{"compound": "amorphous indium gallium zinc oxide with an atomic ratio of In:Ga:Zn = 1:2:1", "system": "O atom (bonded to 2 In and 1 Ga; 2.31 Å from the defect) at an O vacancy with one H 3.5 Å away (charge -1; as H on metal; the missing O was bonded to 1 In and 2 Ga; the metals nearest to the vacant site are In at 1.5 Å, Ga at 1.7 Å, In at 2.6 Å, Ga at 2.9 Å and Ga at 3.2 Å)", "method": "r²SCAN", "remark": "such values missed their lab check; a learned potential made the glass; metals trap two of the electrons, and in HSE06 such forms are almost never as stable as charge +1", "quadrupole coupling C_Q of ¹⁷O [MHz]": 3.33, "field-gradient asymmetry η": 0.27}
{"compound": "amorphous In-Ga oxide (In:Ga = 2:1)", "system": "O atom (neighbours Ga at 2.10 Å (which has 5 O), In at 2.13 Å (6 O), In at 2.15 Å (6 O), In at 2.22 Å (6 O)), defect-free, quenched sample 5, 1 eV broadening, energy scale calibrated to ZnO's measured peak", "method": "LAK with a full core hole on r2SCAN geometries", "remark": "not checked against measurements; a learned potential made the glass", "peak cross-section of the O K-edge absorption (1st of 3 peaks) [Mb]": 1.20, "peak cross-section of the O K-edge absorption (2nd of 3 peaks) [Mb]": 0.77, "peak cross-section of the O K-edge absorption (3rd of 3 peaks) [Mb]": 0.73}
{"compound": "reaction Ir(C2H4)2(acac)* → Ir(C2H4)(acac)* + C2H4* on Ir(211) precovered with 5.5 H per nm²", "system": "1.82 nm² cell, acac: acetylacetonate", "method": "RPBE//rev-vdW-DF2", "remark": "DFT didn't follow the whole path", "energy of the transition state relative to the gas-phase reactant [eV]": 0.81}
{"compound": "anatase TiO2", "space_group": "I41/amd", "system": "Mg on Ti's site, net spin 2 μB at charge +2 and 1 μB at charge +1", "method": "HSE", "remark": "the same atoms are lower as another defect; such values missed their lab check", "emission width at 0 K (electron capture at charge +2) [eV]": 0.65}
{"compound": "Ga3AlP4 (gallium aluminum phosphide)", "space_group": "P-43m", "system": "Ba_Al, ordered alloy", "method": "r2SCAN with HSE06 band edges", "remark": "this method missed its lab check on levels", "zero phonon line (electron capture at charge 0) [eV]": 1.27, "relaxation energy (electron capture at charge 0) [eV]": 0.30, "mean phonon energy (electron capture at charge 0) [meV]": 19, "lower bound on the Huang Rhys factor (electron capture at charge 0)": 15.5, "classical barrier to nonradiative capture (electron capture at charge 0) [eV]": 0.78, "emission width at 300 K (electron capture at charge 0) [eV]": 0.30}
{"compound": "amorphous InGaZnO4", "system": "H atom (neighbours In at 1.73 Å (which has 3 O), In at 2.08 Å (5 O); nearest O at 2.40 and 2.80 Å) at an O vacancy with one H 3.5 Å away (charge -1; as H on metal; the missing O was bonded to 3 In and 1 Zn; the metals nearest to the vacant site are Zn at 1.5 Å, Zn at 1.7 Å, Zn at 1.8 Å, Zn at 2.4 Å and Zn at 3.2 Å)", "method": "LAK on r2SCAN geometries", "remark": "such values missed their lab check, which had only other elements; a learned potential made the glass; metals trap two of the electrons, and in HSE06 such forms are almost never as stable as charge +1; includes a lasting rearrangement of the glass", "quadrupole coupling C_Q of ²H [MHz]": 0.078, "field-gradient asymmetry η": 0.07}
{"compound": "amorphous indium gallium zinc oxide with an atomic ratio of In:Ga:Zn = 2:1:2", "system": "In atom (bonded to 6 O; 3.58 Å from the defect) at interstitial H (charge -1; as H on metal; nearest metals Zn at 1.7 Å, Ga at 2.0 Å, Zn at 2.0 Å, Ga at 3.1 Å and Zn at 3.2 Å)", "method": "r²SCAN", "remark": "not checked against measurements; a learned potential made the glass; usually not the lowest form at this charge; without the cell's charged background, about 0.2 eV higher per unit of positive charge; with the core hole its sign may differ", "initial-state In 1s binding-energy shift (relative to its element's mean in the defect-free film) [eV]": -0.25, "initial-state In 1s binding-energy shift (relative to the same atom without the defect) [eV]": 0.32}
{"compound": "amorphous indium gallium zinc oxide with an atomic ratio of In:Ga:Zn = 3:1:2", "system": "O atom (bonded to 2 In and 1 Ga; 2.58 Å from the defect) at an O vacancy holding two H (charge 0; as two H on metals; the missing O was bonded to 2 In, 1 Ga and 1 Zn; nearest metals In at 2.0 Å, In at 2.2 Å, Ga at 2.3 Å, Zn at 2.8 Å and Ga at 3.3 Å)", "method": "r²SCAN", "remark": "such values missed their lab check; a learned potential made the glass; includes a lasting rearrangement of the glass", "quadrupole coupling C_Q of ¹⁷O [MHz]": 5.10, "field-gradient asymmetry η": 0.52}
{"compound": "oxygen vacancy with incorporated hydrogen near the interface between amorphous HfO2 and the amorphous Al2O3 beneath it", "system": "z = 0.1 Å into amorphous Al2O3, with z = 0 at interface 1", "method": "HSE", "remark": "one site in one model; a metastable level; the passivant doesn't stay bonded at the defect; a nearby site is lower; a lower state of another sort isn't counted; includes a wider rearrangement of the stack; this method missed its lab check", "transition level above valence band of amorphous HfO2 (+2/+1) [eV]": 2.00}
{"compound": "Pd(111) (clean surface)", "system": "C atom (bonded to 2 O and C) of intact adsorbed acetic acid, surface concentration Γ = 0.95 nm⁻²", "method": "r2SCAN on r2SCAN+rVV10 geometries", "Bader charge of C (ground state) [e]": 1.59, "Bader charge of C (with the core hole, counting its charge) [e]": 0.36, "adsorbate's gain of Bader electrons with the core hole (which overstates the charge transfer)": 0.83}
{"compound": "gallium arsenide", "system": "As_Ga–H_i complex, net spin moment: 0 μB for charge +1, 1 μB for charge 0, metastable defect configuration for charge +1", "method": "DD-r2SCAN", "remark": "one charge is never the lowest (negative U); such barriers missed their lab check, and real ones can be far lower", "Marcus capture barrier (electron capture at charge +1) [eV]": 0.82, "classical capture barrier from the configuration-coordinate curves (hole capture at charge 0) [eV]": 0.60, "Marcus capture barrier (hole capture at charge 0) [eV]": 0.45}
{"compound": "B replacing Si near the interface of HfO2 on Si(001)", "system": "located 0.0 Å into the amorphous HfO2 film from interface 1, the upper (001) silicon surface", "method": "HSE", "remark": "one site in one model; a metastable level; this method missed its lab check", "transition level above valence band of Si (0/-1) [eV]": 0.40}
{"compound": "zinc-blende CdTe", "space_group": "F-43m", "system": "Na on Cd's site next to interstitial H, charge 0, atom: Na with 6 Te at 2.98 to 3.62 Å and 3 Cd at 3.28 Å, part of the defect", "method": "r2SCAN ΔSCF", "remark": "such values missed their lab check, which had only other elements", "core-level Na 1s binding-energy shift (relative to Na on Cd's site at charge -1) [eV]": 1.12, "initial-state part of the Na 1s shift (relative to Na on Cd's site at charge -1) [eV]": 1.05, "final-state (screening) part of the Na 1s shift (relative to Na on Cd's site at charge -1) [eV]": 0.07}
{"compound": "Ba-doped m-Hf0.75Zr0.25O2 (P21/c), 6.25 cat% Ba, with 3.12% compensating O vacancies", "system": "fully relaxed, single Hf23Zr7Ba2O62 SQS", "method": "GGA-PBEsol", "remark": "not checked against measurements", "energy relative to the polar Pca21 phase [meV per formula unit]": -29.5}
{"compound": "zinc selenide", "space_group": "F-43m", "system": "under (111)[1-10] shear, all other stress components relaxed", "method": "r²SCAN", "true shear stress (at 42% shear strain) [GPa]": 5.08, "true shear stress (at 45.5% shear strain) [GPa]": 4.71}
{"compound": "wurtzite GaN with Be on 4.17% of the cation sites and Ge on 4.17% of the cation sites", "system": "stress-free, one quasi-random Ga44Be2Ge2N48 cell", "method": "r2SCAN+rVV10", "remark": "not checked against measurements", "longitudinal sound speed along c at open circuit [km/s]": 8.23}
{"compound": "decomposition of SiH3CH3* to CH3* + SiH3* on C54-structured TiSi2(111) with Si termination and a precoverage of 10.3 Cl/nm²", "system": "supercell area of 1.36 nm²", "method": "rev-vdW-DF2", "remark": "this method missed its lab check on clean surfaces' barriers; the surface itself rearranges; the layer rearranges into a lower form than its reference; the layer has a lower arrangement that the search missed; the barrier may be too high, as the path starts above the reactants' lowest state; counts from the reactant's rearranged layer; the top may be too high, as its layer is in a higher form than the reactant's; may include a further rebuilding of the surface", "activation barrier from the adsorbed reactant [eV]": 2.73}
{"compound": "Ta(110) (clean surface)", "system": "Ru atom (in C14H17Ru; bonded to 7 C, and to 3 Ta of the surface) of reacted Ru(EtCp)2 (split into C14H17Ru (on Ta) and H (on Ta)), surface concentration Γ = 0.81 nm⁻²", "method": "PBEsol ΔSCF on r2SCAN+rVV10 geometries", "remark": "its lab check passed, but had no case like this; its calibration, in a metal, may not carry over; other products may be lower; less sure for a transition metal in a compound", "core-level Ru 3d5/2 binding energy (from the Fermi level, calibrated to one measured line) [eV]": 279.64}
{"compound": "non-crystalline In-Zn oxide of metal composition In:Zn = 1:5", "system": "Zn atom (bonded to 4 O; 3.12 Å from the defect) at an O vacancy (charge +2; the missing O was bonded to 1 In and 2 Zn; nearest metals In at 2.1 Å, Zn at 2.3 Å, Zn at 2.4 Å, Zn at 3.1 Å and Zn at 3.1 Å)", "method": "r²SCAN", "remark": "such values missed their lab check; a learned potential made the glass", "quadrupole coupling C_Q of ⁶⁷Zn [MHz]": -9.9, "field-gradient asymmetry η": 0.87}
{"compound": "transition state of the gas-phase ligand exchange Co(acac)2 + BCl3 → Co(acac)Cl + BCl2OC(CH3)(CHC(CH3)(O))", "system": "quartet path, step 1 of 2; acac: acetylacetonate", "method": "ωB97X-D3(BJ)", "magnitude of the imaginary frequency [cm-1]": 33, "total Hirshfeld charge on the first reactant's atoms [e]": 0.01, "net spin population on the first reactant's atoms": 2.99}
{"compound": "Si(100)-(2×1), with one F on each dimer atom", "system": "O atom (in CH2O2; bonded to H and C) of reacted HCOOH (inserted into a surface Si-Si bond), coverage 0.85 per nm²", "method": "HSE06 ΔSCF on r2SCAN+rVV10 geometries", "remark": "other products may be lower", "core-level O 1s binding energy (from the vacuum level of the adsorbate-free surface, calibrated to one measured line) [eV]": 539.36}
{"compound": "the gas-phase abstraction Ru(PhEt)(chd) + F → Ru(cyclo[CH2CHCHCHCHCH])(PhEt) + HF", "system": "PhEt: ethylbenzene, chd: 1,3-cyclohexadiene", "method": "transition-state theory with Eckart tunneling on ωB97M-V//ωB97X-D3(BJ)", "remark": "not checked against measurements; in ωB97M-V at 300 °C it's limited by collisions, so only an upper bound; overstated, as the saddle lies below the reactants", "log10 of the reaction probability per collision (100 °C, high-pressure limit)": 0.0, "log10 of the reaction probability per collision (200 °C, high-pressure limit)": 0.0, "log10 of the reaction probability per collision (300 °C, high-pressure limit)": 0.0, "log10 of the reaction probability per collision (400 °C, high-pressure limit)": 0.0}
{"compound": "magnesium oxide", "system": "C_O, M_tot = 1 μ_B at q = +5, M_tot = 0 μ_B at q = +4", "method": "DD-r2SCAN", "remark": "it has rearranged away from the named sites; one charge is never the lowest (negative U); an unsure charge correction; such values missed their lab check", "relaxation energy (charge +5, from the geometry of charge +4) [eV]": 1.83, "Huang Rhys factor (charge +5, from the geometry of charge +4)": 23, "effective phonon energy (charge +5, along the +5/+4 configuration coordinate) [meV]": 78, "relaxation energy (charge +4, from the geometry of charge +5) [eV]": 1.87, "Huang Rhys factor (charge +4, from the geometry of charge +5)": 23, "effective phonon energy (charge +4, along the +5/+4 configuration coordinate) [meV]": 81}
{"compound": "bare Mo(110)", "system": "band of the antisymmetric Mo-N stretch of N bonded to C and three Mo (the lower in wavenumber of 2 such; one mode per cell) at the reacting site after the step NMe2* → NMe* + CH3* (earlier: NMe2 is adsorbed alone), 1.1 nm² cell", "method": "r2SCAN+rVV10", "remark": "not checked against measurements; the product may have lower forms", "infrared intensity (per cell, field normal to the surface) [km/mol]": 0.0}